Simulation summary

Formula, Space group, System, Method, E_surf [J/m2]
monoclinic Na3HF2 (001), C2/m, 19.0 Å thick, DFT-LDA, 0.56
trigonal InGa2As3 (11-20), P3m1, 8.2 Å thick, DFT (PBEsol), 0.58